Calculated properties

## a-In–Ga–Zn–O with cation ratio In:Ga:Zn = 5:1:6, O atom (bonded to 1 Ga and 2 Zn at 1.82 to 1.95 Å), pristine structure from quench run 2
LAK on r2SCAN geometries results
remark: such values missed their lab check; a learned potential made the glass
quadrupole coupling C_Q of ¹⁷O: 3.73 MHz

## bare Co(0001), full inhibitor layer of ethanol (bound by EtOH → C2H5O* + ½ H2), 1.47 nm² cell, 5.4 molecules per nm²
r2SCAN+rVV10 results
work function: 2.89 eV

## AlN, iron substituting for aluminum, neutral charge state, spin magnetic moment 5 μ_B
HSE06 (partly with r2SCAN force constants) + T-matrix results
remark: not checked against measurements; leaves out scattering by the defect's spin or reorientation
resonant phonon-scattering frequency: 5.8 THz

## amorphous SiO2 slab terminated with OH at an areal density of 4.1 nm⁻², etch step (*O)3Si(OH) + HCOOH(g) → (*O)2Si(OCHO)(OH) + *OH (HCOOH breaking the Si-O back bond), four-coordinate Si site, Si-O = 1.59/1.62/1.64/1.65 Å in the initial state, 1.62 Å bond dissociates, 1.45 nm² periodic cell
r2SCAN+rVV10 results
remark: not checked against measurements; one patch of a glass that a learned potential made; one site of one small amorphous model; the surface is metastable, as it has a lower form
adsorption energy before reaction (negative if bound): -0.93 eV
reaction energy (from the separated reactants to the product): 0.35 eV
reaction energy (from the separated reactants to the product, at the best site found): -1.06 eV

## gaseous CrOBr⁺, triplet, cation of: bromooxochromium
PBE0-D3(BJ)//ωB97X-D3(BJ) results
remark: the singlet is spin-contaminated, so the true gap is probably about twice this; a ground state's spin is unsure
electronic energy of the singlet relative to the triplet: 0.45 eV

## tungstenite (WS2) (#194), ruthenium in an interstitial position, dopant-favourable growth limit, μ_Ru − μ_Ru(elemental) = 0 eV
r2SCAN+rVV10 with HSE06 band edges results
remark: a lower state may be missing; not checked against measurements
formation energy with Fermi level at valence band top (charge +2): 2.63 eV
formation energy with Fermi level at valence band top (charge +1): 2.84 eV
formation energy with Fermi level at valence band top (charge 0): 3.25 eV
formation energy with Fermi level at valence band top (charge -1): 4.09 eV
formation energy with Fermi level at valence band top (charge -2): 5.37 eV
formation energy with Fermi level in mid gap: 3.25 eV

## polar orthorhombic (Pca21) HfO2 with Sc on 6.25% of the cation sites and compensating vacancies on 1.56% of the O sites, stress-free, one Hf30Sc2O63 SQS, most favourable unconstrained ferroelectric reversal path identified in a cell of 32 f.u.
DFT-r2SCAN results
remark: not checked against measurements
switching barrier: 57.9 meV per formula unit

## Zr-substituted rutile TiO2 (6 Zr_Ti per 8-f.u. cell), one SQS supercell relaxed to zero stress, Cm symmetry, parent rutile axes, a ≤ b
r2SCAN+rVV10 results
remark: not checked against measurements; the cell is polar, so this may be a frozen ferroelectric's response; undoped rutile TiO2 comes out much too soft; includes local shifts around the defects
ionic polarization from formal charges: 8.1 μC/cm²

## the gas-phase reaction TiF4(NMe3) → TiF4 + NMe3
CCSD(T)//PBE0-D3(BJ) results
remark: not checked against measurements
bond dissociation enthalpy at 298 K: 105.9 kJ/mol

## Ge, chlorine in an interstitial position
r2SCAN with HSE06 band edges + a hydrogenic model with r2SCAN's band mass results
remark: an unsure finite-size correction; a lower state may be missing; spin-orbit coupling matters here, and is left out; too shallow, from the light mass at Γ; this method missed its lab check
transition level above valence band (+1/0): 0.76 eV
transition level below conduction band (+1/0): 0.00 eV

## interstitial Bi atom in organosilicate glass (SiCOH) with CH3:Si = 1:1, E_F at midgap
DD-PBE0 on r2SCAN geometries results
remark: not checked against measurements; the glass is a bond-switching model
most stable charge state: 0.00 e

## RuO2* → RuO* + O* on Ru(0001) precovered with 3.9 CO/nm², surface cell area 1.02 nm²
rev-vdW-DF2 results
remark: this method missed its lab check on clean surfaces' barriers; the clean surface was searched harder than the layer
energy of the transition state less that on the clean surface, both relative to the gas: 0.52 eV

## amorphous phosphosilicate with a 1:8 phosphorus-to-silicon atom ratio (represented by Si32P4O74), reaction P=O + NH3 → P(NH2)-OH of one molecule with one P=O bond, at one representative 1.46 Å bond, attacked P with P–O bond lengths of 1.46, 1.55, 1.57 and 1.57 Å, double-bonded O bound to 1 P
r2SCAN+rVV10 results
remark: barely checked against measurements; the glass is a bond-switching model; other bonds change too; probably about 0.2 eV too low, to judge by coupled cluster on molecules; includes the molecule's move from another atom, where it may react more easily
activation barrier (from the molecule's lowest state beside the bond): 2.04 eV

## amorphous In-Ga-Zn oxide (In:Ga:Zn = 1:3:6), O atom (of a hydroxyl; neighbours Zn at 2.03 Å (which has 4 O), Zn at 2.11 Å (5 O), In at 2.28 Å (5 O); H at 1.002 Å; 1.0 Å from the defect) at interstitial H (charge +1; as a hydroxyl; nearest metals Zn at 2.4 Å, Zn at 2.5 Å, Zn at 2.7 Å, Ga at 2.9 Å and In at 2.9 Å)
DFT-r2SCAN results
remark: not checked against measurements; a learned potential made the glass; without the cell's charged background, about 0.2 eV higher per unit of positive charge; with the core hole its sign may differ
initial-state O 1s binding-energy shift (relative to its element's mean in the defect-free film): 1.02 eV
initial-state O 1s binding-energy shift (relative to the same atom without the defect): 1.70 eV

## a-In–Ga–Zn–O with cation ratio In:Ga:Zn = 3:1:2, O atom (bonded to 1 In and 2 Zn; to 1 In and 3 Zn without the defect; 1.45 Å from the defect) at interstitial H (charge +1; as a hydroxyl; nearest metals Zn at 2.3 Å, Zn at 2.4 Å, In at 2.6 Å, In at 2.6 Å and In at 2.8 Å)
DFT-r2SCAN results
remark: such values missed their lab check; a learned potential made the glass
quadrupole coupling C_Q of ¹⁷O: 3.09 MHz
field-gradient asymmetry η: 0.12

## non-crystalline silicon oxycarbide containing 9 atom % C but no H (simulation cell Si42C10O64), reaction Si-C + NH3 → Si-NH2 + H-C of one molecule with one Si-C bond, at one 1.97 Å bond picked as typical, with the attacked Si bonded to 3 O and 1 C, and the leaving C to 4 Si at angles of 100°, 110° and 111° to the bond, in the product
r2SCAN+rVV10 results
remark: the glass is a bond-switching model; other bonds change too
Bader charge of the attacked Si: 3.20 e
Bader charge of the leaving C: -2.17 e
Bader charge of the molecule's N: -1.76 e
Bader charge of the transferred H: 0.08 e

## Au (#225), self-supporting film (orientation (110), thickness 0.73 nm), [001] transport, 5 ML slab, 300 K
RPBE on rescaled r2SCAN geometries results
remark: not checked against measurements
ballistic conductance per width (Fermi level shifted by -0.2 eV): 6.53 G₀/nm
ballistic conductance per width (Fermi level shifted by -0.1 eV): 6.77 G₀/nm
ballistic conductance per width (Fermi level shifted by +0.1 eV): 7.15 G₀/nm
ballistic conductance per width (Fermi level shifted by +0.2 eV): 7.33 G₀/nm

## gaseous MoHF4⁻, triplet, anion of: tetrafluorohydridomolybdenum
r2SCAN-D4//ωB97X-D3(BJ) results
remark: the singlet is spin-contaminated, so the true gap is probably about twice this
electronic energy of the singlet relative to the triplet: 0.43 eV

## the reaction CH3NCH* → CH3NC* + H* on Al/Rh-terminated RhAl(110)
harmonic transition-state theory on r2SCAN+rVV10//rev-vdW-DF2 results
remark: the same calculation in rev-vdW-DF2 missed its lab check on barriers; a much lower path may exist
log10 of the forward rate constant in s⁻¹ (200 °C): 3.2
log10 of the forward rate constant in s⁻¹ (300 °C): 5.1
log10 of the forward rate constant in s⁻¹ (400 °C): 6.5
log10 of the backward rate constant in s⁻¹ (300 °C, per site at unit coverages): 1.6

## Σ83 (119)[1-10] symmetric tilt grain boundary in fcc Ag
LAK + Landauer transport results
remark: the same calculation in r2SCAN missed its lab check; may include another fault beside the boundary; a lower structure may exist
specific resistance: 0.0919 fΩ m²
mean electron reflection probability: 7.34 %
Landauer conductance per area: 0.7988 ×10¹⁵ S/m²

## amorphous Ga2O3, O atom (bonded to 3 Ga; 3.35 Å from the defect) at an O vacancy holding one H (charge -1; as H on metal; the missing O was bonded to 3 Ga; nearest metals Ga at 1.7 Å, Ga at 1.8 Å, Ga at 2.5 Å, Ga at 3.0 Å and Ga at 3.7 Å)
DFT-r2SCAN results
remark: not checked against measurements; a learned potential made the glass; metals trap two of the electrons, and in HSE06 such forms are almost never as stable as charge +1; without the cell's charged background, about 0.2 eV higher per unit of positive charge; with the core hole its sign may differ
initial-state O 1s binding-energy shift (relative to its element's mean in the defect-free film): -0.50 eV
initial-state O 1s binding-energy shift (relative to the same atom without the defect): -0.52 eV

## bare silicon (001) wafer surface, 2×1 reconstructed, reaction InCl3(g) → InCl2* + Cl* (dissociative adsorption; the two halves go to neighbouring atoms of two dimers in one row) at whichever two nearby dimer atoms give the lowest path (bare Si and bare Si), 2.36 nm² surface cell
RPBE//r2SCAN+rVV10 results
remark: r2SCAN+rVV10 missed its lab check on barriers; a barrierless path may exist; a higher saddle may lie on the way; a lower path may exist; a spin crossing wasn't calculated; a state with two lone dangling bonds may have a lower, spin-polarized form; other bonds change too; the path was followed in a higher electronic state; the saddle covers only a later part of the step; the saddle may be that of another motion
activation barrier (from the start of the path): -0.03 eV
transition-state energy (relative to the separated reactants): -2.08 eV
reverse barrier: 0.33 eV

## isolated system of one neutral neon atom and one neutral tantalum atom, lowest state found, referenced to the free atoms
scalar-relativistic CCSD(T) results
remark: not checked against measurements
interaction energy (0.25 Å apart): 6975.6 eV
interaction energy (0.3 Å apart): 4488.5 eV
interaction energy (0.35 Å apart): 2972.1 eV
interaction energy (0.4 Å apart): 2046.6 eV
interaction energy (0.45 Å apart): 1456.4 eV
interaction energy (0.5 Å apart): 1058.8 eV

## wurtzite Al0.67Sc0.33N with B on 16.7% of the cation sites, (0001) film at -3% biaxial strain, one quasi-random Al24Sc16B8N48 cell, uniform polarization reversal through the layered hexagonal structure
DFT-r2SCAN results
remark: the same calculation in r2SCAN+rVV10 missed its lab check; real films switch at far lower fields
intrinsic coercive field from the path's steepest slope (forward): 35.2 MV/cm
intrinsic coercive field from the path's steepest slope (backward): 30.3 MV/cm